Calculated properties

| Formula | Case | Functional | Remark | Quadrupole coupling C_Q of ²H [MHz] | Field-gradient asymmetry η |
|---|---|---|---|---|---|
| low-density amorphous InGaZnO4 (5.53 g/cm³) | H atom (neighbours Ga at 1.58 Å (which has 3 O), In at 2.35 Å (4 O); nearest O at 2.51 and 2.53 Å) at an O vacancy holding one H (charge +1; as H on metal; the missing O was bonded to 1 In, 2 Ga and 1 Zn; nearest metals Ga at 1.7 Å, In at 2.5 Å, Ga at 2.6 Å, Zn at 2.7 Å and Ga at 3.4 Å) | r²SCAN | such values missed their lab check, which had only other elements; a learned potential made the glass | 0.065 | 0.29 |